Calculated properties

Formula  Symmetry  System  Functional  Remark  Result
orthorhombic La2Rh2Ga  Cmce  (110)-oriented surface, 7.6 Å film  r2SCAN  -  density of states within about 0.2 eV of the Fermi level 0.796 states/eV per atom
ZrNbRu2  Fm-3m  (110) surface, 9.0 Å film  rev-vdW-DF2  doubtful  density of states within about 0.2 eV of the Fermi level 0.627 states/eV per atom
orthorhombic Mg3RhGa2  Immm  (010)-oriented surface, 8.8 Å film  r2SCAN  -  density of states within about 0.2 eV of the Fermi level 0.424 states/eV per atom
cubic SnCoGe  F-43m  (110)-oriented surface, 14.5 Å film  LDA  doubtful: the k-mesh, or the interpolation on it, may be too coarse  density of states within about 0.2 eV of the Fermi level 0.623 states/eV per atom
CaSn4Se6  -  film with its surfaces parallel to the (100) planes, about 9 Å thick (on the ordered crystal's own axes), with S for the outermost Se  HSEsol  -  density of states within about 0.2 eV of the Fermi level 0.377 states/eV per atom
Y4CuIn  P21/m  (010) surface, 13.9 Å film  r2SCAN+SOC  -  density of states within about 0.2 eV of the Fermi level 1.046 states/eV per atom
tetragonal Pt4Pd5Zn4  I4/m  (110)-oriented surface, 20.5 Å film  r2SCAN  -  density of states within about 0.2 eV of the Fermi level 0.553 states/eV per atom
RhPt5  P4/mmm  -  r2SCAN  -  density of states within about 0.2 eV of the Fermi level 1.711 states/eV per atom
orthorhombic CaMg5Cu2  Immm  (010)-oriented surface, 12.3 Å film  LDA  doubtful  density of states within about 0.2 eV of the Fermi level 0.575 states/eV per atom
FePt3Ni4  Immm  (010) surface, 9.4 Å film  PBEsol  -  density of states within about 0.2 eV of the Fermi level 1.331 states/eV per atom; largest spin moment on one atom 3.251 μB
monoclinic Pd7Al3  C2/m  (110)-oriented surface, 3.9 Å film  r2SCAN  doubtful  density of states within about 0.2 eV of the Fermi level 0.360 states/eV per atom
SnAs  -  film with its surfaces parallel to the (10-10) planes, about 10 Å thick  TASK  doubtful  density of states within about 0.2 eV of the Fermi level 0.338 states/eV per atom
orthorhombic WSi2C3  Imm2  -  BLYP  -  density of states within about 0.2 eV of the Fermi level 0.415 states/eV per atom
tetragonal Zr4NbN4  I4/m  (100)-oriented surface, 10.6 Å film  PBEsol  -  density of states within about 0.2 eV of the Fermi level 0.455 states/eV per atom
tetragonal La2Zn2In  P4/mbm  (100)-oriented surface, 10.8 Å film  HSE06  -  density of states within about 0.2 eV of the Fermi level 0.676 states/eV per atom
LaPdBi2  -  film with its surfaces parallel to the (101) planes, about 8 Å thick (on the ordered crystal's own axes), with Sb for the outermost Bi  r2SCAN  -  density of states within about 0.2 eV of the Fermi level 0.616 states/eV per atom
orthorhombic TaPd2  Immm  -  r2SCAN+SOC  -  density of states within about 0.2 eV of the Fermi level 0.559 states/eV per atom; mean Fermi velocity 5.244 10⁵ m/s
GaSnBi  -  film with its surfaces parallel to the (110) planes, about 12 Å thick  PBEsol  doubtful  density of states within about 0.2 eV of the Fermi level 0.436 states/eV per atom
tetragonal CoPtNi3  I4mm  -  r2SCAN  -  density of states within about 0.2 eV of the Fermi level 1.218 states/eV per atom; spin polarisation near the Fermi level -73.35 %; largest spin moment on one atom 1.994 μB
rhombohedral Cr2GaC  R-3m  (11-20)-oriented surface, 8.5 Å film  HSE12  -  density of states within about 0.2 eV of the Fermi level 0.171 states/eV per atom; spin polarisation near the Fermi level -8.46 %; largest spin moment on one atom 2.853 μB
YRe4Si2  P42/mnm  (001) surface, 10.3 Å film  SG4  -  density of states within about 0.2 eV of the Fermi level 0.531 states/eV per atom
Pd4Au5  -  film with its surfaces parallel to the (100) planes, about 8 Å thick ({110} on the underlying cubic axes), with Ag for the outermost Au  r2SCAN  -  density of states within about 0.2 eV of the Fermi level 0.710 states/eV per atom
monoclinic TiTa2Nb2  C2/m  (100)-oriented surface, 20.0 Å film  PBEsol  -  density of states within about 0.2 eV of the Fermi level 1.438 states/eV per atom
Sc2SbTe  R3m  (11-20) surface, 6.0 Å film  r2SCAN  -  density of states within about 0.2 eV of the Fermi level 0.626 states/eV per atom
tetragonal BaYBi  I4/mmm  -  r2SCAN  -  density of states within about 0.2 eV of the Fermi level 1.304 states/eV per atom
orthorhombic KAu3Sn3  Pmmn  (100)-oriented surface, 9.3 Å film  HSE06  doubtful: the k-mesh, or the interpolation on it, may be too coarse  density of states within about 0.2 eV of the Fermi level 0.218 states/eV per atom
LaIrGe  P213  (001) surface, 6.5 Å film  MS-PBEl  -  density of states within about 0.2 eV of the Fermi level 0.715 states/eV per atom
monoclinic WPt2Ni2  C2/m  (100)-oriented surface, 9.0 Å film  optB88-vdW  -  density of states within about 0.2 eV of the Fermi level 0.878 states/eV per atom
tetragonal FeRh5Pt4  P4/mmm  -  PBEsol  not the ground state  density of states within about 0.2 eV of the Fermi level 1.535 states/eV per atom; spin polarisation near the Fermi level 3.77 %; shear modulus (Hill average) 126.4 GPa; Young's modulus (Hill average) 328.4 GPa; elastic constant C11 465.0 GPa; elastic constant C12 145.2 GPa
orthorhombic HfTi5In6  Immm  (001)-oriented surface, 6.3 Å film  PBEsol  -  density of states within about 0.2 eV of the Fermi level 1.407 states/eV per atom
AgCuAl  P21/m  (100) surface, 8.2 Å film  r2SCAN  -  density of states within about 0.2 eV of the Fermi level 0.298 states/eV per atom
rhombohedral Ti4Co3Pd  R-3m  -  PBEsol  -  density of states within about 0.2 eV of the Fermi level 1.177 states/eV per atom; spin polarisation near the Fermi level 4.68 %; shear modulus (Hill average) 26.90 GPa; Young's modulus (Hill average) 76.78 GPa; elastic constant C11 231.8 GPa; elastic constant C12 167.1 GPa